Computed values

## B2Mg2O (R-3m)
r2SCAN results
net spin moment: 0.00 μB/atom

## LaNbO6SrV (P21)
r2SCAN results
net spin moment: 0.00 μB/atom

## AsCoV (F-43m)
OFR2 results
net spin moment: 0.33 μB/atom

## CaSe4Y3 (Pm-3m)
r2SCAN results
net spin moment: 0.00 μB/atom

## Al5CuRe8 (P4mm)
r2SCAN results
net spin moment: 0.00 μB/atom

## Ag3Cd3In (Ama2)
PBEsol results
net spin moment: 0.00 μB/atom

## Lu3Sb2Te3 (I4/mmm)
r²SCAN+rVV10 results
net spin moment: 0.00 μB/atom

## MgTi3N4 (I4/mmm)
r2SCAN results
net spin moment: 0.00 μB/atom

## LiYMgWN4 (Pc)
PBEsol results
net spin moment: 0.00 μB/atom

## Cu3Ti (P4/nmm)
r2SCAN results
net spin moment: 0.00 μB/atom

## As3O6Sb (P21)
HSE06 results
net spin moment: 0.00 μB/atom

## Mg2SnGeN4 (Pmn21)
r2SCAN results
net spin moment: 0.00 μB/atom

## BiCd2Sb (P212121)
r²SCAN+rVV10 results
net spin moment: 0.00 μB/atom

## CaLu2Mg2O12Ti3 (I41/acd)
r2SCAN results
net spin moment: 0.00 μB/atom

## O4TaV (I41md)
r²SCAN+U+rVV10 results
net spin moment: 0.33 μB/atom

## BaLa2O4 (Fd-3m)
r2SCAN results
net spin moment: 0.00 μB/atom